First-principles data

| Crystal | Symmetry | Theory | Remark | Highest zone-center phonon [cm-1] |
|---|---|---|---|---|
| Ba10LaEu | I4/mmm, #139 | MACE-MPA-0 (machine-learned potential) | without LO-TO splitting | 79 |
| AlVO4 | Cmcm, #63 | DFT (r2SCAN) | without LO-TO splitting | 998 |